formula & space group & method & average volume per atom [Å³ per atom] \\
\hline
hexagonal NbCo3B2 (niobium cobalt boride) & P6/mmm & DFT-LDA & 9.4 \\
SiH2Br2 & C2/c & PET-OMat-S+D3(BJ) (machine-learned potential) & 21.9 \\